Simulation summary

crystal & space group & system & functional & remark & result \\
\hline
diamond cubic Si & Fd-3m & In on Si's site next to a vacancy of Si, charge -1, spin 1, about D3d symmetry, nucleus: Si with 4 Si at 2.36 to 2.38 Å, 3.94 Å from the atom with the most spin, mean of 6 alike & HSE06 & the isotropic part lacks core polarization & ²⁹Si HFC A_xx (principal value of smallest magnitude) -4.14 MHz; ²⁹Si principal hyperfine coupling constant (intermediate in magnitude) -4.25 MHz; ²⁹Si A-tensor eigenvalue of greatest magnitude -6.96 MHz \\
zinc-blende ZnSe & F-43m & O on Se's site & r2SCAN & - & oxygen Bader net charge at a total defect charge of 0 -1.26 e \\
gas-phase dissociative electron attachment e⁻ + In(CH2Ph)Cl2 → In(CH2Ph)Cl + Cl⁻ & - & - & PBE0-D3(BJ)//ωB97X-D3(BJ) & not checked against measurements & thermodynamic threshold (T = 0 K) 0.16 eV \\
isolated P⁰–Nb⁰ atom pair & - & spin-polarized (unrestricted), lowest state found & scalar-relativistic LDA & unlike r2SCAN's & twice the total spin projection (2S_z) at 1.3 Å 2; twice the total spin projection (2S_z) at 1.4 Å 2 \\
amorphous Al2O3 with 7.2 OH per nm² & - & reaction O-[C3H9Si]* + Hf(NMe2)4 → O-Hf(NMe2)3* + [C3H9Si]NMe2 (Hf(NMe2)4 = tetrakis(dimethylamido)hafnium) at a full inhibitor layer of (dimethylamino)trimethylsilane (bound by SiMe3(NMe2) + H* → SiC3H9* + C2H7N; 2.7 per nm²), less one molecule per cell,, 1.11 nm² cell & r2SCAN+rVV10 & one patch of a glass that a learned potential made; the slab has a lower form & Bader charge of the reacting O atom at the transition state -1.57 e; Bader charge of the reacting Si atom at the transition state 2.98 e; Bader charge of the reacting Hf atom at the transition state 2.48 e; Bader charge of the reacting N atom at the transition state -1.41 e \\
gas-phase reaction MoOF4 + SiCl(OSiH3)3 → MoOClF3 + SiF(OSiH3)3 & - & second reactant: a molecular model of a chloride; surface modeled: silica & transition-state theory with Eckart tunneling on PBE0-D3(BJ)//ωB97X-D3(BJ) & not checked against measurements & log10 of the high-pressure-limit rate constant (cm³ molecule⁻¹ s⁻¹) at 100 °C -25.9; log10 of the high-pressure-limit rate constant (cm³ molecule⁻¹ s⁻¹) at 200 °C -23.9; log10 of the high-pressure-limit rate constant (cm³ molecule⁻¹ s⁻¹) at 300 °C -22.5; log10 of the high-pressure-limit rate constant (cm³ molecule⁻¹ s⁻¹) at 400 °C -21.5 \\
NaTl-type ZnLi & - & relaxed using the r2SCAN functional & HSE06 & - & ρλ at constant λ 8.41 ×10⁻¹⁶ Ω m² \\
decomposition of surface-bound CH3CH2CH2 to surface-bound CH3CH2CH and hydrogen adatom on Ir(111) & - & - & optB88-vdW//rev-vdW-DF2 & the same calculation in rev-vdW-DF2 missed its lab check & energy barrier for the surface reaction from the adsorbed initial state 0.39 eV \\
low quartz (silica) & - & F-on-O substitution paired with the H interstitial, charge 0, C1 symmetry, local vibrational mode: the 2nd highest of 4, a bend or wag of H across its bond to Si, in a phonon gap & r2SCAN & its lab check passed, but had no case like this & harmonic vibrational wavenumber 953 cm⁻¹; harmonic LVM frequency ω with one ³⁰Si instead of ²⁸Si at a distance of 1.44 Å from the defect H atom 951 cm⁻¹ \\
gas-phase EI fragmentation GaH2(OH2) + e⁻ → [GaH(OH2)]⁺ + H + 2e⁻ & - & - & r2SCAN-D4//ωB97X-D3(BJ) & not checked against measurements & thermodynamic threshold (T = 0 K) 9.19 eV \\
Ni2LuSi2 & I4/mmm & single-crystalline, specularity parameter p = 0, average over crystal orientations & r2SCAN+SOC + a Boltzmann size-effect model & not checked against measurements; its bulk resistivity comes from a calculation that missed its lab check & ρ(295 K) of a square wire, w = h = 5 nm 38.7 uOhm cm; ρ(295 K) of a square wire, w = h = 10 nm 28.1 uOhm cm; ρ(295 K) of a square wire, w = h = 20 nm 22.8 uOhm cm; ρ(295 K) of a square wire, w = h = 50 nm 19.7 uOhm cm \\
aqueous conversion of [In(C6H8N3O2)(H2O)3]²⁺ (octahedral, singlet, ligand bound by 1 amine N, 1 carboxyl O and 1 ring N, protonated at ring N) to [In(C6H8N3O2)(H2O)4]²⁺ (pentagonal bipyramidal, singlet, ligand bound by 1 amine N, 1 carboxyl O and 1 ring N, protonated at ring N) & - & balanced by liquid water; ligand, in any protonation state: L-histidinate & ωB97M-V/SMD//B3LYP-D4 with no outer waters & not checked against measurements & ΔG°(25 °C) 12.2 kJ mol⁻¹ \\